At the rev-vdW-DF2//r2SCAN+rVV10 level, the reaction HI(g) → I(surface) + 1/2 H2(g) on bare Al(110) following iodine adsorption, 13.3 × 10¹⁴ cm⁻² I added (in-plane supercell area: 0.90 nm2) (remark: r2SCAN+rVV10 missed its lab check; a rebuilt layer, which a real surface needn't reach) shows a mean reaction energy (from zero up to this coverage) of -1.18 eV. At the PBEsol on rescaled r2SCAN geometries level, an unsupported 1.19-nm-thick nanosheet with (111) faces, made of W (Im-3m) (13 monolayers) shows a density of states at the Fermi level of 0.489 states/(eV atom). According to CCSD(T)//ωB97X-D3(BJ), the gas-phase dissociative electron attachment e⁻ + SnMeBr3 → SnBr3⁻ + CH3 (remark: not checked against measurements) has a thermochemical threshold energy at 0 K of -1.24 eV. According to HSE06, tetragonal (P42/nmc) ZrO2 with Ce on 12.5% of the cation sites, with the dopants filling adjacent cation planes in turn, normal to the polar phase's c axis (stress-free, Zr28Ce4O64 cell) (remark: the same calculation in r2SCAN+rVV10 missed its lab check) has a mean static permittivity (at fixed strain) of 51.8, a lowest principal static permittivity (at fixed strain) of 20.5, a middle principal static permittivity (at fixed strain) of 64.2 and a highest principal static permittivity (at fixed strain) of 70.6. At the r²SCAN level, O on As's site with added H near the interface of Al2O3 on As-terminated In0.5Ga0.5As(001) (4.4 Å below the upper Al2O3/As-terminated In0.5Ga0.5As(001) interface (interface 1), in the In0.5Ga0.5As) (remark: one site in one model; not checked against measurements) shows a passivation reaction energy (negative if exothermic) exchanging atoms with H2 molecules (Fermi level at mid-gap of In0.5Ga0.5As) of -0.32 eV. According to PBEsol on HSE06 geometries, titanium-site yttrium (YTi) in anatase O2Ti (charge +1, spin 1, about D2d symmetry, nucleus: Ti with 6 O at 1.83 to 2.14 Å, 2.14 Å from the atom with the most spin, mean of 4 alike) (remark: a lower, rearranged state exists) has an isotropic ⁴⁷Ti hyperfine coupling a of 1.12 MHz, an axial ⁴⁷Ti hyperfine coupling b (A∥ = a + 2b) of -0.06 MHz, a quadrupole coupling eQVzz/h of ⁴⁷Ti of 25.3 MHz and a net spin on the atom (in its Voronoi cell) of -0.019 electrons. According to LDA, Mg,O-codoped wurtzite Al0.75Sc0.25N with 2.08% of the cation sites occupied by Mg and 2.08% of the anion sites by O (zero pressure, one Al35Sc12MgN47O SQS) has a static permittivity perpendicular to c (at fixed strain) of 9.39 and a static permittivity along c (at fixed strain) of 12.63. According to RPBE, silver cluster containing 5 atoms, supported on platinum(111) (lowest total energy among the structures sampled, no cluster-surface reaction) (remark: the same calculation in r2SCAN+rVV10 missed its lab check) has a binding energy per atom against isolated adatoms (positive if bound) of 0.03 eV, an energy to detach one atom as an isolated adatom of 0.08 eV, an energy per atom relative to the bulk metal of -0.12 eV, a binding energy per atom against free atoms (positive if bound) of 2.14 eV and an energy to split into adsorbed clusters of 3 and 2 atoms of 0.13 eV. According to HSE06 (relaxed in HSE06), interstitial O in amorphous Ga-Zn oxide (Ga:Zn = 1:1) (at a site where it rests at charge 0 as a peroxide ion, with O bonded to Ga at 1.91 Å, Zn at 2.00 Å, and O bonded to Ga at 1.89 Å, Zn at 2.32 Å, Fermi level at the conduction band minimum, against ½O2) (remark: a learned potential made the glass; not checked against measurements, and a related check on crystals missed; one site in one model) has a formation energy (charge 0) of 0.92 eV and a formation energy (charge -2) of -2.05 eV. According to PBEsol, Zr-doped layered hexagonal GaN with charge-compensating cation vacancies (Zr on 18.8%, vacancies on 6.25% of cation sites), layers held flat (zero pressure, one Ga36Zr9N48 SQS) (remark: not checked against measurements) has a lattice constant a of 3.380 Å and a lattice constant c of 4.727 Å. According to optB88-vdW//rev-vdW-DF2, the reaction MoCl4* + H* → MoCl3* + HCl* on Mo(321) (remark: the same calculation in rev-vdW-DF2 missed its lab check; probably too high; only an estimate, as no saddle converged; a reactant or product has no intact minimum) has an activation barrier from the separately adsorbed reactants of 2.93 eV. At the r2SCAN-D4/SMD//B3LYP-D4 with no outer waters level, the aqueous complexation of the [Ag(H2O)5]⁺ cation by the C2H2N3⁻ anion to produce [Ag(C2H2N3)(H2O)] + 4 H2O (ligand, in any protonation state: 1,2,4-triazole) (remark: the same calculation in ωB97M-V/SMD missed its lab check; the method's mean absolute error on like measurements is 8.8 log units; a structure keeps a stray imaginary mode) shows a log10 of the binding constant at 25 °C of 12.2. At the r2SCAN on HSE06 geometries level, an arsenic–fluorine defect pair (AsSi–FO) in low quartz (O2Si) (charge +1, spin 1/2, about C1 symmetry, nucleus: O with 2 Si at 1.64 Å, 2.59 Å from the atom with the most spin) (remark: this charge is never the stable one; in a test radical the isotropic part was over 25% off the all-electron value) shows an isotropic ¹⁷O hyperfine coupling a of -87.4 MHz and an axial ¹⁷O hyperfine coupling b (A∥ = a + 2b) of -19.1 MHz. According to HSE06, Sb on Al's site in α-Al2O3 (R-3c) (net spin 1 μB at charge -3 and 0 μB at charge -4, in a metastable form at charge -4) (remark: one charge is never the lowest (negative U); an unsure charge correction; such energies were too low in their lab check) has a vertical photoionization energy (electron release from charge -4) of 1.86 eV and a vertical emission energy if radiative (hole capture at charge -4) of 6.26 eV. According to r2SCAN-D4//ωB97X-D3(BJ), gaseous Zn(OSiMe3)2 (name: bis(trimethylsiloxo)zinc) (remark: not checked against measurements) has a vertical ionization energy of 8.62 eV, an adiabatic ionization energy of 8.66 eV, an adiabatic electron affinity of 0.83 eV and an anion vertical detachment energy of 2.41 eV. At the LAK on r2SCAN geometries level, an O atom (bonded to 1 Ga and 2 Zn; to 2 Ga and 2 Zn without the defect; 2.97 Å from the defect) at interstitial H (charge +1; as a hydroxyl; nearest metals In at 2.6 Å, Zn at 2.6 Å, In at 2.6 Å, Ga at 2.7 Å and Zn at 2.9 Å) in a-InGaZnO4 (cooling rate 3 K/ps) (remark: such values missed their lab check; a learned potential made the glass; includes a lasting rearrangement of the glass) shows a quadrupole coupling C_Q of ¹⁷O of 2.85 MHz.